{"formula": "Dy₁₅AsO₂₄", "sg": "R3, no. 146", "xc": "r²SCAN", "bulk modulus [GPa]": 138}
{"formula": "Ti₃Si₂", "sg": "P6₃22, no. 182", "case": "N interstitial", "xc": "r²SCAN", "binding energy of one added N atom [eV]": 4.14, "volume that one added N atom takes up [Å³]": -2.2, "change of the cell's net moment with one N atom added [μB]": -0.79}
{"formula": "Zn₂Hf₅N₄", "sg": "P6₃/mmc, no. 194", "xc": "r²SCAN", "magnetic moment [μB/atom]": 0.00}
{"formula": "stannic sulfate", "sg": "Pc, no. 7", "case": "carriers: electrons", "xc": "HSE06 with spin-orbit coupling where it matters, at 300 K", "density-of-states mass of the electrons in HSE06 [mₑ]": 0.58}